Simulation summary

Formula & Case & Method & Remark & Quadrupole coupling C_Q of ²H [MHz] & Field-gradient asymmetry η \\
\hline
amorphous InGaZnO4 of low density (5.53 g/cm³) & H atom (of a hydroxyl; nearest O at 0.974 and 2.29 Å; its O has Ga at 1.92 Å (which has 4 O), Zn at 1.96 Å (4 O), Zn at 2.39 Å (5 O)) at interstitial H (charge +1; as a hydroxyl; nearest metals Zn at 2.3 Å, Ga at 2.4 Å, Zn at 2.8 Å, Zn at 2.9 Å and Zn at 3.1 Å) & r²SCAN & such values missed their lab check, which had only other elements; a learned potential made the glass & 0.273 & 0.07 \\
amorphous indium gallium zinc oxide with an atomic ratio of In:Ga:Zn = 2:1:1 & H atom (of a hydroxyl; nearest O at 0.969 and 2.46 Å; its O has Zn at 1.99 Å (which has 4 O), In at 2.23 Å (6 O), In at 2.35 Å (7 O)) at interstitial H (charge -1; as a hydroxyl; nearest metals Zn at 2.3 Å, In at 2.6 Å, In at 2.7 Å, In at 3.0 Å and In at 3.0 Å) & HSE06 on r²SCAN geometries & such values missed their lab check, which had only other elements; a learned potential made the glass; it may ionize in a larger cell; metals trap two of the electrons, and in HSE06 such forms are almost never as stable as charge +1 & 0.294 & 0.04 \\